{"compound": "rhombohedral NaCeSe2", "space_group": "#166", "method": "r2SCAN", "shear modulus [GPa]": 23, "Young's modulus [GPa]": 56}
{"compound": "orthorhombic LaTiTaO6", "space_group": "#33", "system": "(2 1 0)-oriented surface, slab: large", "method": "the study of adsorption in HSE06 (starting from r2SCAN's structures)", "adsorption energy of CO by HSE06 [eV]": -0.45}
{"compound": "La3Mg3Ni2", "space_group": "C2/m", "system": "(100) surface", "method": "RPBE", "adsorption energy of H by RPBE [eV]": -0.68, "adsorption energy of S by RPBE [eV]": -3.14, "adsorption energy of H less that of S by RPBE [eV]": 2.46}
{"compound": "sulvanite-type copper niobium selenide", "method": "r2SCAN+rVV10", "shear modulus [GPa]": 26, "Young's modulus [GPa]": 65}
{"compound": "tetragonal Tm4GaS3", "space_group": "#139", "method": "r2SCAN+rVV10", "volume [Å³/atom]": 20.8}
{"compound": "trigonal Ag2GaAlO4", "space_group": "#164", "method": "HSE06", "remark": "the crystal is unstable", "energy to give off O2 [eV per molecule]": 0.61}
{"compound": "orthorhombic CuCdVO4", "space_group": "#63", "method": "r2SCAN+rVV10", "calculated band gap [eV]": 1.17}
{"compound": "triclinic Na2Mg(SO3)2·2H2O", "space_group": "#2", "method": "r2SCAN+rVV10", "net moment [μB/atom]": 0.00}
{"compound": "cubic Pd5S8", "space_group": "#216", "system": "(1 0 0)-oriented surface", "method": "r2SCAN", "surface energy [J/m2]": 0.55}
{"compound": "tetragonal AcMg4Pd2", "space_group": "#136", "method": "r2SCAN", "density [g/cm³]": 5.78, "energy above competing phases [meV/atom]": -13, "cohesive energy [eV/atom]": 3.19, "states at Fermi level [per eV per atom]": 0.46}
{"compound": "cubic Fe12CoGe3", "space_group": "#221", "method": "r2SCAN", "shear modulus [GPa]": 31, "Young's modulus [GPa]": 89}
{"compound": "tetragonal silver orthosilicate", "space_group": "#86", "method": "HSE06", "calculated band gap [eV]": 1.79}
{"compound": "tetragonal AgHg2AlS4", "space_group": "#121", "system": "(1 1 0)-oriented surface, slab: large", "method": "the study of adsorption in HSE06+D4 (starting from r2SCAN's structures)", "adsorption energy of H by HSE06+D4 [eV]": 0.34}
{"compound": "monoclinic Ag2HgSiSe3S", "space_group": "#8", "system": "H at an interstitial site (H(i))", "method": "a hydrogen-like model (on r2SCAN+rVV10's band mass)", "remark": "a hydrogen-like estimate", "defect's donor level by HSE06, below the conduction-band bottom [eV]": 0.01, "defect's deepest level by HSE06, from the nearer band edge [eV]": 0.01}
{"compound": "ScTiN2", "space_group": "R-3m", "system": "dilute Bi solute", "method": "r2SCAN", "heat of solution of Bi [eV]": 5.58, "heat of solution of Bi at saturation [eV]": 5.58, "change of volume by one atom of Bi [Å³]": 10.8}
{"compound": "hexagonal LaRu3B2", "space_group": "#191", "system": "(11-21)-oriented surface", "method": "r2SCAN", "remark": "on (11−21), O next to La and Ru, H to Ru", "energy of H2O's fragments side by side in r2SCAN [eV]": -1.93}